Crystal; Space group; System; Functional; Result
Ta6MoRh; Cmmm, orthorhombic; on the lattice of V6MoRh; DFT-HSE06; density of states within about 0.2 eV of the Fermi energy 0.382 states/eV per atom
Nb3Rh; Pm-3n, cubic; +1.5% biaxial strain in the (001) plane, other dimensions held; DFT-HSE06; "density of states within about 0.2 eV of the Fermi energy 0.393 states/eV per atom; E_strain 12.56 meV/atom; mean in-plane normal stress in the tension-positive convention 7.659 GPa"
GeC3; Imm2, orthorhombic; -; DFT-r2SCAN; "polycrystalline shear modulus in the Voigt-Reuss-Hill approximation 245.4 GPa; Hill-averaged Young's modulus 560.8 GPa; ω_max(Γ) of the simulation cell 1086 cm-1; enthalpy of mixing ΔH_mix with respect to pure P63/mmc germanium and P63/mmc carbon 648.0 meV/atom; VRH Poisson's ratio 0.143; empirical Vickers hardness estimate 37.05 GPa"
NbWRu6Si4; I4/mmm, tetragonal; at 4 GPa; optPBE-vdW; calculated band gap 0.00 eV
Al5As4Sb; I-4, tetragonal; +0.8% uniaxial strain along [001]; GFN1-xTB (tight binding); volume 22.4 Å^3/atom
Z-phase TaCrN; P4/nmm; +1.5% biaxial strain in the (001) plane, other dimensions held; PBEsol+DMFT; calculated band gap 0.00 eV
Rb2CdF6; Fm-3m, cubic; -; DFT-HSE06; volume 18.8 Å^3/atom
BiAsSe; C2/m, monoclinic; at 0.5 GPa; rVV10; volume 28.6 Å^3/atom